Calculated properties

We ran DFT (LDA) on Si/Ce co-substituted Pca2₁ HfO2 (Si on 3.12% of cation sites, Ce on 3.12% of cation sites) (stress-free, one quasi-random Hf30SiCeO64 cell, uniform polarization reversal through the tetragonal structure) (remark: not checked against measurements; the tetragonal structure is distorted) and found that its barrier height for polarization switching is 44.4 meV per formula unit, its ΔE(reversed − initial), same dopant site occupancy is -6.3 meV per formula unit and its switched charge density along c divided by two (Ps) is 51.6 μC/cm2.

When S on O's site next to Sn on Hf's site in monoclinic HfO2 (space group P21/c) (charge +4, at a 3-fold site of O, C1 symmetry, local vibrational mode: the highest of 2, mainly a stretch of O-S) is calculated with DFT-r2SCAN, the normalized kinetic energy distribution (KED) weight in the mode for a neighboring O atom 1.54 Å away from the defect's S is 0.66 and the fraction of the mode's kinetic energy localized on the defect's S atom is 0.30.

We ran DFT-PBEsol on W at the coincidence interface of Rh(111) with N-terminated WC-type TaN(0001) (one solute atom per 1.00 nm², matched at 16:13 surface cells, rotated by 13.9°, TaN strained by 1.5% and 1.5%) (remark: not checked against measurements; an idealized interface, with no sites tried inside the TaN) and found that its segregation energy at the most stable site, relative to a substitutional site in bulk Rh (negative = favorable segregation) is -0.29 eV.

We ran RPBE ΔSCF on r2SCAN+rVV10 geometries on a Si atom (bonded to 2 F, and to 3 Mo of the surface) of intact adsorbed SiF2 on uncovered (110) face of molybdenum (coverage 0.89 per nm²) (remark: not checked against measurements) and found that its work-function-corrected Si 2p3/2 binding energy shift vs. Si with 2 bonded F neighbours in SiF2 vapour (Φ of the adsorbate-free surface added) is -5.13 eV.

We ran HSE06 + one-dimensional multiphonon theory on an oxygen-site vacancy neighboring a substitutional calcium impurity at the gallium site (VO–CaGa) in monoclinic gallium(III) oxide (on the Ga site with 6 O neighbours at a mean 2.00 Å and the O site with 3 Ga neighbours at a mean 1.87 Å, net spin 1 μB at charge 0 and 0 μB at charge -1, in a metastable form at charge 0) (remark: one charge is never the lowest (negative U); such values missed their lab check badly, and real capture can be far faster) and found that its electron capture cross section by direct multiphonon emission at room temperature for the defect in charge state 0 is 4.3e-14 cm², its electron capture cross section by direct multiphonon emission at 150 K for the defect in charge state 0 is 3.8e-14 cm², its electron capture cross section by direct multiphonon emission at 450 K for the defect in charge state 0 is 4.6e-14 cm², its Cn (300 K, direct multiphonon capture, defect charge q = 0 before capture) is 9.7e-07 cm³/s and its thermal activation energy of σn near 300 K, electron capture at q = 0 is 0.01 eV.

When a shorted FeCAP made of (001)-oriented Pca21 Hf0.5Zr0.5O2 and (111)-oriented, titanium-terminated TiN electrodes (8 cation planes thick, ordered alloy, rock-salt TiN strained to fit the film, abrupt single-domain model, polarization counted from cubic fluorite, with Al in place of the metal of the electrode's first plane at its top interface, polarized toward the top interface, planes counted from the interface that the polarization points away from) is calculated with r2SCAN+rVV10 (remark: not checked against measurements; the film became distorted at an interface), the mean QTAIM charge of the cations in cation plane 7 is 2.54 e and the mean QTAIM charge of the cations in cation plane 8 is 2.20 e.

We ran r2SCAN+rVV10 on the band of the antisymmetric Hf-Cl stretch of Cl bonded to Hf (one mode per cell) at the reacting site after the step O-H* + HfCl4 → O-HfCl3* + HCl on a-SiO2 surface at a coverage of 4.1 OH/nm² (1.5 nm² cell) (remark: such values missed their lab check in r2SCAN+rVV10; one small patch, and a learned potential made the glass; the product may have lower forms; less sure, as it couples to atoms that were held) and found that its harmonic frequency is 328 cm-1 and its harmonic frequency with H replaced by D is 324 cm-1.

We ran DFT-r2SCAN on a Zn atom (bonded to 5 O; to 4 O without the defect; 2.67 Å from the defect) at interstitial H (charge -1; as a hydroxyl; nearest metals Zn at 2.5 Å, In at 2.5 Å, Zn at 2.6 Å, In at 2.7 Å and Zn at 2.7 Å) in amorphous In-Zn mixed oxide with a molar In-to-Zn ratio of 1:3 (remark: not checked against measurements; a learned potential made the glass; it may ionize in a larger cell; metals trap two of the electrons, and in HSE06 such forms are almost never as stable as charge +1; without the cell's charged background, about 0.2 eV higher per unit of positive charge; with the core hole its sign may differ) and found that its Zn 1s BE shift (initial state only) vs. mean Zn BE of the defect-free film is -0.29 eV and its defect-induced initial-state shift in the Zn 1s binding energy of the same atom is -0.12 eV.

We ran DD-r2SCAN on chromium in an interstitial position neighboring gallium on a lattice site (Cr_i–Ga_Si) in c-silicon (in its lowest form at each charge) and found that its algebraically smallest eigenvalue of Pij, the elastic dipole tensor, in the 0 charge state (positive if the crystal expands) is 6.1 eV, its intermediate eigenvalue of the elastic dipole tensor in charge state 0 (positive for lattice expansion) is 6.1 eV and its largest principal value of the elastic dipole tensor in charge state 0 (positive for lattice expansion) is 6.7 eV.

We ran HSE06 on r2SCAN geometries on an H that isn't a hydroxyl's at an O vacancy holding one H (charge 0; with one electron trapped on metals) in amorphous 4:2:3 indium-gallium-zinc oxide (remark: not checked against measurements; a learned potential made the glass; such forms are almost never the stable ones; most sites may ionize in a larger cell; some sites have a separate and much higher structure than the next lower charge's) and found that its mean value of the isotropic ¹H hyperfine parameter over 12 sites is 101 MHz, its minimum isotropic ¹H HFCC across 12 sites is 6.0 MHz, its isotropic part of the ¹H hyperfine tensor (highest value among 12 sites) is 370 MHz and its ¹H isotropic HFCC std. dev. (1σ, 12 sites) is 99 MHz.

We ran transition-state theory on r2SCAN+rVV10 on a single Ag adatom on bare WC(0001), ending in W (remark: this method missed its lab check on barriers) and found that its single-path hopping rate in the most favourable direction at 25 °C is 2.6e+09 s⁻¹, its single-path hopping rate in the most favourable direction at 100 °C is 9.3e+09 s⁻¹ and its single-path hopping rate in the most favourable direction at 250 °C is 4e+10 s⁻¹.

We ran HSE06 on r2SCAN geometries on Zn2SnO4 (P4122) with Ge replacing 6.25% of the Zn atoms, i.e. 1.5×10²¹ Ge atoms per cm³ (periodic array of neutral dopants, site beside 4 O, at the undoped r2SCAN lattice, site symmetry 2, no spin-orbit coupling) (remark: not checked against measurements; another form is close in energy, and other methods may prefer it) and found that its calculated mean energy of the in-gap dopant band (VBM = 0) is 2.30 eV, its calculated offset from the valence band maximum to the bottom of the in-gap dopant band is 1.87 eV, its calculated E_top − E_VBM for the impurity band in the gap is 2.37 eV, its filling fraction of the dopant-induced band in the gap is 100 %, its fraction of the in-gap impurity band localized on Ge is 31 % and its proportion of the impurity-induced gap states on the germanium atom's nearest neighbours is 46 %.

When the reaction 3 Al(CH3CH(CH2)CH3)3(g) + Ni(EtCp)2(g) → NiAl3(s) + 2 cyclo[C(CHCH3)CHCHCHCH](g) + 9 CH3C(CH2)CH3(g) + 11/2 H2(g) is calculated with RPBE//rev-vdW-DF2 (remark: this method missed its lab check, putting depositions too far uphill), the reaction energy (electronic) is 3.60 eV, the free energy change of the reaction at 200 °C, 1 bar of each gas is -6.69 eV, the free energy change of the reaction at 300 °C, 1 bar of each gas is -8.51 eV and the free energy change of the reaction at 400 °C, 1 bar of each gas is -10.33 eV.

When an O atom (bonded to 2 Si at 1.66 Å with an angle of 175°; 1.5 Å from the defect's centre; 2.6 Å into the amorphous Si4O5N2 from the interface) at an O vacancy with added F (charge -1; 2.1 Å into the amorphous Si4O5N2 from the interface) in a stack of Si4O5N2 on Si(001) is calculated with HSE06 ΔSCF (remark: atoms' shifts narrowly missed their lab check; one small model of the interface), the oxygen 1s binding energy minus its average over the interior of the amorphous Si4O5N2 lacking the defect is -0.26 eV.

When the reaction Hf(N(CH3)2)(Cp)* → Hf(N(CH3)2)* + (Cp)* on Si-terminated HfSi(210) (axes b < c < a) is calculated with rev-vdW-DF2 (remark: this method missed its lab check; the saddle has no imaginary mode on a rigid slab; a much lower path may exist), the activation energy from the adsorbed reactant is 2.10 eV.

When Ni(CO)4(g) + 4 O3(g) → Ni(s) + 4 CO2(g) + 4 O2(g) is calculated with CCSD(T) with measured sublimation enthalpies, the ΔH_298K for the reaction is -15.90 eV.